DFT results

compound	space group	theory	mean atomic volume [Å3/atom]
BeAg2SiS4	I-42m	LDA	18